formula	case	method	remark	infrared intensity (per cell, field normal to the surface) [km/mol]
α-cristobalite SiO2(101) with 4.9 single silanols per nm²	band of the antisymmetric deformation of CH3 bonded to O (4 modes per cell) at the reacting site after the step O-H* + SiPh(OMe)3 → O-SiPh(OMe)2* + MeOH, 1.6 nm² cell	PBEsol	not checked against measurements; the product may have lower forms	2.3
Si(001)-2x1 with a chemisorbed Cl layer	band of the symmetric Ge-H stretch of GeH3 bonded to Ge (one mode per cell) at the reacting site after the step GeH4(g) + Cl* → GeH3* + HCl(g) (at a surface Ge atom next to Si), computational cell 2.4 nm² in area	rev-vdW-DF2	not checked against measurements; the product may have lower forms	15
β-Si3N4(0001) with 6.0 NH2/nm² and 6.0 NH/nm²	band of the skeletal bend at CH bonded to two C and Hf (mixed with the skeletal bend at Hf bonded to five C and three N; bend of CH bonded to two C and Hf; the higher in wavenumber of 2 such; 2 modes per cell) at the reacting site after the step N-H* + HfCp(NMe2)3 → N-Hf(C5H5)(NMe2)2* + HNMe2, computational cell 1.5 nm² in area	PBEsol	not checked against measurements; the product may have lower forms	0.1